compound, symmetry, functional, result
silver copper tin selenide (AgCuSn2Se4), "Fmm2, no. 42", r2SCAN+rVV10, colour CIELAB (L*) 65; colour CIELAB (a*) 0.00; colour CIELAB (b*) 7; colour CIELAB (C*) 7
ordered Ba0.25Sr0.25Ca0.5Se, "P2/m, no. 10", r2SCAN+rVV10, "electrons per atom (filled shells, Ba 5p) 6.0; band centre from the valence band top (filled shells, Ba 5p) -11.90 eV; electrons per atom (filled shells, Se 4p) 5.4; band centre from the valence band top (filled shells, Se 4p) -1.29 eV"